First-principles data

formula	space group	case	theory	result	experiment
Cu₄₈GaSn₁₅	Fmm2	-	r2SCAN	ρ 9.13 g/cc; energy relative to the most stable decomposition products 29 meV/atom; cohesive energy per atom 3.71 eV/atom; density of states at the Fermi level 0.26 per eV per atom	-
AgZn₂InTe₄	I4̄	-	r2SCAN+rVV10	ρ 5.85 g/cc; energy relative to the most stable decomposition products 7 meV/atom; cohesive energy per atom 2.80 eV/atom	-
Mg2Au3	I4/mmm	-	r2SCAN+rVV10	ρ 12.33 g/cc; energy relative to the most stable decomposition products -1 meV/atom; cohesive energy per atom 3.52 eV/atom; density of states at the Fermi level 0.24 per eV per atom	-
Pt7CrN16	R-3	-	r2SCAN	ρ 12.17 g/cc; energy relative to the most stable decomposition products 378 meV/atom; cohesive energy per atom 4.70 eV/atom; density of states at the Fermi level 0.18 per eV per atom	-
K₂SnTe₃	Cmce	-	r2SCAN+rVV10	ρ 4.48 g/cc; energy relative to the most stable decomposition products -17 meV/atom; cohesive energy per atom 2.96 eV/atom	-
TiAl	R-3m	-	r2SCAN	ρ 3.70 g/cc; cohesive energy per atom 4.34 eV/atom; density of states at the Fermi level 0.919 per eV per atom	TiAl (L1_0, P4/mmm): cohesive energy 4.51 eV per atom; TiAl (P4/mmm): density 3.9 g/cm³
zinc-blende MgSe	-	-	r2SCAN+rVV10	ρ 3.29 g/cc; cohesive energy per atom 3.71 eV/atom	MgSe (halite type, Fm-3m): density 4.27 g/cm³; MgSe (phase not stated): cohesive energy 662 kJ/mol (heats of formation)
Ca₇NiMo₈O₃₂	P1	-	r2SCANh	ρ 4.40 g/cc; energy relative to the most stable decomposition products 23 meV/atom	-
Zr5C3N2	R-3m	-	r2SCAN	ρ 6.81 g/cc; energy relative to the most stable decomposition products 8 meV/atom; cohesive energy per atom 7.52 eV/atom; density of states at the Fermi level 0.21 per eV per atom	-
SiSe	Pnma	-	vdW-DF3-opt2	ρ 4.17 g/cc; energy relative to the most stable decomposition products 140 meV/atom; density of states at the Fermi level 0.03 per eV per atom	-
Hf5TaGe4	P4/m	-	r2SCAN	ρ 12.38 g/cc; energy relative to the most stable decomposition products 4 meV/atom; cohesive energy per atom 6.25 eV/atom; density of states at the Fermi level 0.50 per eV per atom	-
Sc9In3O2	P-3m1	-	r2SCAN	ρ 4.84 g/cc; energy relative to the most stable decomposition products 9 meV/atom; cohesive energy per atom 4.76 eV/atom; density of states at the Fermi level 0.57 per eV per atom	-
Sc₂AsSe	P6₃/mmc	-	r2SCAN+rVV10	ρ 4.96 g/cc; energy relative to the most stable decomposition products -11 meV/atom; cohesive energy per atom 5.34 eV/atom; density of states at the Fermi level 0.52 per eV per atom	-
Ra2VO4	I4/mmm	-	r2SCAN+U	ρ 8.27 g/cc; energy relative to the most stable decomposition products 60 meV/atom	-
Cs₁₆Ag₈BiSc₇Br₄₈	Fm3̄m	-	HSEsol	ρ 4.67 g/cc; energy relative to the most stable decomposition products 4 meV/atom	-
Fe₃Al₂B₂	Cmmm	spin-restricted	r2SCAN	ρ 6.07 g/cc; cohesive energy per atom 4.97 eV/atom; density of states at the Fermi level 0.76 per eV per atom	-